Calculated properties

Compound; Case; Theory; Highest occupied level of the slab (after the step, with any gaseous product gone, relative to vacuum) [eV]; Lowest unoccupied level of the slab (after the step, with any gaseous product gone, relative to vacuum) [eV]; Change in the cell's outward dipole (after the step, with any gaseous product gone, from the surface before the step) [e Å]
α-cristobalite SiO2(101) with 4.9 single silanols per nm²; "reaction B-O-H* + ZrCl4 → B-O-ZrCl3* + HCl (next cycle's ligand exchange; following O-H* + BCl3 → O-BCl2* + HCl and then O-BCl2* + H2O → O-BCl(OH)* + HCl and then O-BCl(OH)* + H2O → O-B(OH)2* + HCl; the grafted B is bonded to one O of the surface), 1.63 nm² cell"; r2SCAN+rVV10; -8.19; -3.24; -0.48